Calculated properties

According to optB88-vdW//rev-vdW-DF2, Al(C2H5)Cl* → Al(C2H5)* + Cl* on the Al-terminated D0₂₃ ZrAl3(110) surface (remark: the same calculation in rev-vdW-DF2 missed its lab check) has a reaction barrier measured from the adsorbed reactant of 0.13 eV.